DFT results

Q: What does DFT-PBEsol give for Na6SiWO8 (P2) (+1% (100) biaxial strain)?
A: The energy relative to the unstrained cell is 0.957 meV/atom and the mean in-plane stress, positive in tension is 1.294 GPa.

Q: What does GFN1-xTB (tight binding) give for zinc-blende GaN (F-43m) (+2.4% biaxial strain in the (001) plane)?
A: The energy relative to the unstrained cell is 6.716 meV/atom and the mean in-plane stress, positive in tension is 3.420 GPa.

Task: estimate the MACE-MPA-0 (machine-learned potential) result for Bi2FeAlO6 (R3) (+2.25% uniaxial deformation along [0001]) (remark: not the ground state).
Answer: energy relative to the unstrained cell 2.973 meV/atom and uniaxial stress, positive in tension 3.350 GPa

Task: estimate the PET-MAD-S 1.6+D3(BJ) (machine-learned potential) result for ordered Ge0.25Sn0.75S1.25Se0.75 (Pm) ((001) plane strained biaxially by +1.6%, remaining dimensions unchanged).
Answer: energy relative to the unstrained cell 6.048 meV/atom and mean in-plane stress, positive in tension 2.513 GPa

Q: What does PET-OMAD-S (machine-learned potential) give for Ga4Sb3Bi (P-43m) (+2.4% biaxial strain in the (001) plane)?
A: The energy relative to the unstrained cell is 6.361 meV/atom and the mean in-plane stress, positive in tension is 1.443 GPa.

Q: What does DFT-PBEsol give for ordered PbZr0.5Ti0.5O3 (P4mm) ((001) plane strained biaxially by +1.6%, remaining dimensions unchanged)?
A: The energy relative to the unstrained cell is 6.545 meV/atom and the mean in-plane stress, positive in tension is 4.793 GPa.

Q: What does SevenNet-l3i5 (machine-learned potential) give for FeCo3 (Pmm2) (-1% (010) biaxial strain)?
A: The energy relative to the unstrained cell is 1.715 meV/atom and the mean in-plane stress, positive in tension is -2.470 GPa.

Q: What does PET-OMat-S (machine-learned potential) give for a free-standing 2D crystal of ZrMoS4 (in-plane ε_xx = ε_yy = +2%)?
A: The energy relative to the unstrained cell is 10.23 meV/atom and the mean in-plane stress, positive in tension is 2.323 N/m.

Q: What does SevenNet-l3i5 (machine-learned potential) give for HfTa3C2N2 (P3m1) (-0.8% uniaxial strain along [0001])?
A: The energy relative to the unstrained cell is 0.825 meV/atom and the uniaxial stress, positive in tension is -2.746 GPa.

Task: estimate the SevenNet-0 (machine-learned potential) result for Na2AgI3 (P-3m1) ((0001) plane strained biaxially by +1.6%, remaining dimensions unchanged).
Answer: energy relative to the unstrained cell 2.035 meV/atom and mean in-plane stress, positive in tension 0.625 GPa

Q: What does DFT-PBEsol give for BaSrHf2O6 (P4/mmm) (+2.4% shear strain between [110] and [001])?
A: The energy relative to the unstrained cell is 2.173 meV/atom and the shear stress is 2.080 GPa.

Task: estimate the SevenNet-l3i5 (machine-learned potential) result for Fe2NiB (I-4) (+1% (001) biaxial strain).
Answer: energy relative to the unstrained cell 1.613 meV/atom and mean in-plane stress, positive in tension 2.694 GPa

Task: estimate the PET-OMAD-S (machine-learned potential) result for ordered In2S2.5Se0.5 (C2) (+1% uniaxial deformation along [100]).
Answer: energy relative to the unstrained cell 0.491 meV/atom and uniaxial stress, positive in tension 0.687 GPa

Q: What does DFT-PBE give for a free-standing 2D crystal of Sn2PtS4Se2 (in-plane ε_xx = ε_yy = +1.6%)?
A: The energy relative to the unstrained cell is 5.359 meV/atom and the mean in-plane stress, positive in tension is 1.305 N/m.

Q: What does PBE+D3(BJ) give for MoSSe (P-6m2) (+1.5% biaxial strain in the (0001) plane)?
A: The energy relative to the unstrained cell is 5.909 meV/atom and the mean in-plane stress, positive in tension is 3.564 GPa.

Q: What does PET-OMat-S+D3(BJ) (machine-learned potential) give for a free-standing 2D crystal of Bi4Sb2Te9 (in-plane ε_xx = ε_yy = -0.5%)?
A: The energy relative to the unstrained cell is 0.329 meV/atom and the mean in-plane stress, positive in tension is -0.322 N/m.

Task: estimate the MACE-MPA-0 (machine-learned potential) result for BiRuO3 (R3c) (+2% biaxial strain in the (11-20) plane).
Answer: energy relative to the unstrained cell 3.429 meV/atom and mean in-plane stress, positive in tension 2.127 GPa

Q: What does PET-OMat-S (machine-learned potential) give for cubic dicalcium germanide ((001) plane strained biaxially by +4.5%, remaining dimensions unchanged)?
A: The energy relative to the unstrained cell is 32.21 meV/atom and the mean in-plane stress, positive in tension is 3.437 GPa.

Q: What does MACE-MPA-0 (machine-learned potential) give for ordered Sn0.125Si0.875 (P3m1) (+3.6% [0001] uniaxial strain, lateral dimensions fixed)?
A: The energy relative to the unstrained cell is 14.36 meV/atom and the uniaxial stress, positive in tension is 5.523 GPa.

Q: What does DFT-PBE give for a free-standing 2D crystal of GeBi2Te4 (+1% in-plane uniaxial strain perpendicular to the shortest lattice vector, other dimensions fixed)?
A: The energy relative to the unstrained cell is 0.480 meV/atom and the uniaxial stress, positive in tension is 0.753 N/m.

Q: What does MACE-MPA-0 (machine-learned potential) give for HfZr2GeO8 (I-4) (+0.5% (001) biaxial strain)?
A: The energy relative to the unstrained cell is 0.788 meV/atom and the mean in-plane stress, positive in tension is 2.234 GPa.

Q: What does PET-MAD-S 1.6 (machine-learned potential) give for δ-molybdenum mononitride (P6_3mc) (-3% (0001) biaxial strain)?
A: The energy relative to the unstrained cell is 26.44 meV/atom and the mean in-plane stress, positive in tension is -15.37 GPa.

Task: estimate the GFN1-xTB (tight binding) result for ordered Ge0.375Si0.625 (Cm) (+1.5% uniaxial deformation along [100]).
Answer: energy relative to the unstrained cell 1.965 meV/atom and uniaxial stress, positive in tension 1.835 GPa

Task: estimate the DFT-PBEsol result for ordered InSb0.25As0.75 (P-43m) (+3% (001) biaxial strain).
Answer: energy relative to the unstrained cell 9.663 meV/atom and mean in-plane stress, positive in tension 1.870 GPa